DFT results

Ti2CoNi in I4/mmm | PET-OMat-S (machine-learned potential) | elastic constant C44: 58.74 GPa | Poisson's ratio (Hill average): 0.374 | longitudinal speed of sound in a polycrystal: 5.458 km/s | transverse speed of sound in a polycrystal: 2.449 km/s | elastic Debye temperature: 345.9 K
Zr₃Se₅Te in R3, #146, under biaxial strain of -1.5% in the (0001) plane | r2SCAN+D3(BJ) | energy relative to the unstrained cell: 5.062 meV/atom | mean in-plane stress, positive in tension: -2.019 GPa